DFT results

We ran ωB97M-V//ωB97X-D3(BJ) on gaseous Ga(SiMe3) (name: (trimethylsilyl)gallium) (remark: not checked against measurements) and found that its adiabatic electron affinity EA_ad is 0.45 eV.